Simulation summary

CoMn in Pm-3m, biaxially strained by +3.6% in the (110) plane by DFT-r2SCAN => density 7.868 g/cm3, ⟨dNN⟩ 2.452 angstrom, shortest Co nearest-neighbour distance 2.452 angstrom, longest Co–X distance (X = first-shell neighbor) 2.549 angstrom, ε⊥ (normal to the (110) plane) -2.358 %